trigonal CaLaCo (P-3m1) | r2SCAN meta-GGA | closest Co–Co contact distance: 2.31 Å | minimum lanthanum–cobalt bond distance d_min: 3.03 Å | closest Ca–Ca contact distance: 3.97 Å
orthorhombic ScTi3 (Pmm2) | r2SCAN meta-GGA | closest Ti–Ti contact distance: 2.89 Å | minimum scandium–titanium bond distance d_min: 2.97 Å
monoclinic Fe2VTe4 (C2/m) | r2SCAN meta-GGA | minimum iron–tellurium bond distance d_min: 2.63 Å | minimum vanadium–tellurium bond distance d_min: 2.79 Å
rhombohedral LiCr2AsO6 (R3) | r2SCAN+U | minimum arsenic–oxygen bond distance d_min: 1.81 Å | minimum lithium–oxygen bond distance d_min: 1.93 Å | minimum chromium–oxygen bond distance d_min: 1.96 Å
cubic MgO (magnesium oxide) (Pm-3m) | r2SCAN meta-GGA | minimum magnesium–oxygen bond distance d_min: 2.27 Å
orthorhombic Ba2Zn3Sn (Fmmm) | r2SCAN meta-GGA | closest Zn–Zn contact distance: 2.59 Å | minimum zinc–tin bond distance d_min: 2.71 Å | minimum barium–zinc bond distance d_min: 3.47 Å
triclinic Mn4Pd7Au (P-1) | r2SCAN meta-GGA | minimum manganese–palladium bond distance d_min: 2.65 Å | minimum palladium–gold bond distance d_min: 2.76 Å
La6CoGe2S14 (P3) | r2SCAN meta-GGA | minimum germanium–sulfur bond distance d_min: 2.18 Å | minimum cobalt–sulfur bond distance d_min: 2.57 Å | minimum lanthanum–sulfur bond distance d_min: 2.85 Å
orthorhombic ScPdPt (Cmcm) | r2SCAN meta-GGA | minimum scandium–platinum bond distance d_min: 2.67 Å | closest Pd–Pd contact distance: 2.71 Å
monoclinic KLiSrBr4 (P2_1/m) | r2SCAN+rVV10 | minimum lithium–bromine bond distance d_min: 2.42 Å | minimum strontium–bromine bond distance d_min: 3.05 Å | minimum potassium–bromine bond distance d_min: 3.20 Å
CoRu5Ga6 (Immm) | r2SCAN meta-GGA | minimum ruthenium–gallium bond distance d_min: 2.53 Å | minimum cobalt–gallium bond distance d_min: 2.58 Å
tetragonal Mn2VGa (P4/mmm) | r2SCAN meta-GGA | minimum manganese–gallium bond distance d_min: 2.62 Å | minimum manganese–vanadium bond distance d_min: 2.62 Å
monoclinic Rb3InSe3 (C2/m) | r2SCAN+rVV10 | minimum indium–selenium bond distance d_min: 2.54 Å | minimum rubidium–selenium bond distance d_min: 3.26 Å
hexagonal V12Al3C8 (P6_3/mcm) | r2SCAN meta-GGA | minimum vanadium–carbon bond distance d_min: 1.96 Å | minimum vanadium–aluminum bond distance d_min: 2.71 Å
tetragonal ScTiGa6 (P4/mmm) | r2SCAN meta-GGA | closest Ga–Ga contact distance: 2.79 Å | minimum titanium–gallium bond distance d_min: 2.81 Å | minimum scandium–gallium bond distance d_min: 2.84 Å
LiBa2AlSi2 (Ibam) | r2SCAN meta-GGA | minimum aluminum–silicon bond distance d_min: 2.62 Å | minimum lithium–silicon bond distance d_min: 2.78 Å | minimum lithium–barium bond distance d_min: 3.33 Å
rhombohedral Y8AuGe3Te4 (R-3m) | r2SCAN+rVV10 | minimum yttrium–germanium bond distance d_min: 2.89 Å | minimum yttrium–gold bond distance d_min: 2.95 Å | minimum yttrium–tellurium bond distance d_min: 3.09 Å
tetragonal Pd9PtSn2 (P4/mmm) | r2SCAN meta-GGA | minimum palladium–tin bond distance d_min: 2.78 Å | closest Pd–Pd contact distance: 2.79 Å | minimum palladium–platinum bond distance d_min: 2.79 Å
monoclinic CoPtO4 (P2_1/c) | r2SCAN+U | minimum cobalt–oxygen bond distance d_min: 1.88 Å | minimum platinum–oxygen bond distance d_min: 1.94 Å
Ba2Au5Ga (I4mm) | r2SCAN meta-GGA | minimum gold–gallium bond distance d_min: 2.55 Å | minimum barium–gold bond distance d_min: 3.37 Å
orthorhombic ordered Sr1.5Ca0.5Ge (Ibam) | r2SCAN meta-GGA | minimum calcium–germanium bond distance d_min: 3.04 Å | minimum strontium–germanium bond distance d_min: 3.10 Å
orthorhombic TiPd2Pt3 (Cmmm) | r2SCAN meta-GGA | minimum titanium–palladium bond distance d_min: 2.71 Å | minimum palladium–platinum bond distance d_min: 2.73 Å | closest Pt–Pt contact distance: 2.73 Å
Ca2BiSbO6 (R3) | r2SCAN meta-GGA | minimum antimony–oxygen bond distance d_min: 1.97 Å | minimum bismuth–oxygen bond distance d_min: 2.24 Å | minimum calcium–oxygen bond distance d_min: 2.31 Å
C26H26F2O2Ti (C2) | r2SCAN+rVV10 | minimum hydrogen–carbon bond distance d_min: 1.08 Å | minimum carbon–oxygen bond distance d_min: 1.36 Å | closest C–C contact distance: 1.39 Å | minimum titanium–fluorine bond distance d_min: 1.86 Å
C12H17NO3 (P-1) | r2SCAN+rVV10 | minimum hydrogen–oxygen bond distance d_min: 0.99 Å | minimum carbon–hydrogen bond distance d_min: 1.08 Å | minimum carbon–oxygen bond distance d_min: 1.21 Å | closest C–C contact distance: 1.39 Å | minimum oxygen–nitrogen bond distance d_min: 1.45 Å
trigonal PbCrNbO6 (P-31c) | r2SCAN+U | minimum chromium–oxygen bond distance d_min: 1.98 Å | minimum niobium–oxygen bond distance d_min: 1.98 Å | minimum lead–oxygen bond distance d_min: 2.20 Å
tetragonal LaAu4Cd2 (I4/mmm) | r2SCAN meta-GGA | closest Cd–Cd contact distance: 2.80 Å | closest Au–Au contact distance: 2.81 Å | minimum lanthanum–gold bond distance d_min: 3.12 Å
Y5Pd2Pt (I4/mcm) | r2SCAN meta-GGA | closest Pd–Pd contact distance: 2.71 Å | minimum yttrium–palladium bond distance d_min: 2.84 Å | minimum yttrium–platinum bond distance d_min: 3.08 Å
orthorhombic Zr6Co2Zn (Immm) | r2SCAN meta-GGA | minimum zirconium–cobalt bond distance d_min: 2.49 Å | minimum zirconium–zinc bond distance d_min: 2.79 Å
monoclinic Li2CuNiF6 (P2_1/c) | r2SCAN+U | minimum copper–fluorine bond distance d_min: 1.89 Å | minimum lithium–fluorine bond distance d_min: 1.89 Å | minimum nickel–fluorine bond distance d_min: 2.00 Å
tetragonal CaMnO3 (calcium manganite) (I4/mmm) | r2SCAN+U | minimum manganese–oxygen bond distance d_min: 1.88 Å | minimum calcium–oxygen bond distance d_min: 2.28 Å
tetragonal Sr4Mg3Ga (P4/mmm) | r2SCAN meta-GGA | minimum strontium–gallium bond distance d_min: 3.40 Å | minimum strontium–magnesium bond distance d_min: 3.60 Å